DFT results

PBE+D3(BJ) run on monoclinic Sb4S4BrI3 (space group Pm, No. 6), +0.5% uniaxial strain along [001] finished: lattice parameter a = 8.378 Å, lattice parameter b = 4.021 Å, cell parameter along the c axis = 10.07 Å, volumetric mass density = 5.268 g/cc, mean NN distance = 2.698 Å, shortest center-to-vertex distance in the S coordination polyhedron = 2.505 Å
DFT (PBEsol) run on rhombohedral GaAlP2 (space group R3m, No. 160), at 1.5 GPa finished: lattice parameter a = 3.836 Å, cell parameter along the c axis = 18.79 Å, volumetric mass density = 3.301 g/cc, mean NN distance = 2.347 Å, shortest center-to-vertex distance in the Al coordination polyhedron = 2.349 Å, maximum distance from Al to its first-shell neighbors = 2.354 Å
DFT (LDA) run on GaAl2N3 (space group P3m1), P3m1 order with 33% unlike pairs finished: lattice parameter a = 3.114 Å, cell parameter along the c axis = 15.08 Å, volumetric mass density = 4.346 g/cc, mean NN distance = 1.892 Å
DFT (PBEsol) run on trigonal In4N3P (space group P3m1, No. 156) finished: lattice parameter a = 3.661 Å, cell parameter along the c axis = 12.15 Å, volumetric mass density = 6.267 g/cc, mean NN distance = 2.204 Å
DFT (PBEsol) run on BiRuO3 (space group R3c), -3% biaxial strain in the (0001) plane finished: lattice parameter a = 5.562 Å, cell parameter along the c axis = 13.02 Å, volumetric mass density = 10.22 g/cc, mean NN distance = 2.074 Å, shortest center-to-vertex distance in the Ru coordination polyhedron = 2.013 Å, maximum distance from Ru to its first-shell neighbors = 2.020 Å
DFT (PBEsol) run on VGe3 (space group Pm-3n) finished: lattice parameter a = 5.013 Å, volumetric mass density = 7.088 g/cc, mean NN distance = 2.580 Å, shortest center-to-vertex distance in the Ge coordination polyhedron = 2.506 Å, maximum distance from Ge to its first-shell neighbors = 3.070 Å
DFT (r2SCAN) run on orthorhombic Ga3AlAs3Sb (space group Amm2, No. 38) finished: lattice parameter a = 4.096 Å, lattice parameter b = 8.191 Å, cell parameter along the c axis = 11.57 Å, volumetric mass density = 4.986 g/cc, mean NN distance = 2.479 Å
DFT (PBE) run on trigonal Hf5ZrN6 (space group P-3m1, No. 164) finished: lattice parameter a = 3.214 Å, cell parameter along the c axis = 15.75 Å, volumetric mass density = 12.58 g/cc, mean NN distance = 2.262 Å
PBE+D3(BJ) run on HfTiBr5Cl3 (space group P1), -3% biaxial strain in the (001) plane finished: lattice parameter a = 6.015 Å, lattice parameter b = 6.169 Å, cell parameter along the c axis = 7.861 Å, volumetric mass density = 4.322 g/cc, mean NN distance = 2.400 Å, shortest center-to-vertex distance in the Cl coordination polyhedron = 2.189 Å
PBE+U run on monoclinic Cs2Rb2Cr2O5 (space group C2/c, No. 15) finished: lattice parameter a = 7.570 Å, lattice parameter b = 18.05 Å, cell parameter along the c axis = 7.401 Å, ∠(a, c) of the conventional cell = 101.8 °
DFT (PBEsol) run on tetragonal NbVO4 (space group I41md, No. 109) finished: lattice parameter a = 6.625 Å, cell parameter along the c axis = 5.887 Å, volumetric mass density = 5.343 g/cc, mean NN distance = 1.948 Å, shortest center-to-vertex distance in the V coordination polyhedron = 1.950 Å, maximum distance from V to its first-shell neighbors = 2.009 Å
DFT (PBE) run on orthorhombic RuAsP (space group Pmn21, No. 31) finished: lattice parameter a = 2.953 Å, lattice parameter b = 5.325 Å, cell parameter along the c axis = 6.080 Å, volumetric mass density = 7.189 g/cc, mean NN distance = 2.362 Å, shortest center-to-vertex distance in the Ru coordination polyhedron = 2.348 Å; vs measured: RuAsP (loellingite, Pnnm): density = 7.41 g/cm³ (298 K)